DFT results

[PBEsol (partly with r2SCAN force constants) + T-matrix] C in Fd-3m, interstitial Mo, neutral (remark: not checked against measurements; from a small supercell, whose images affect the defect strongly): lowest resonant phonon-scattering frequency, sharp or broad, from the scattering phase shifts = 6.8 THz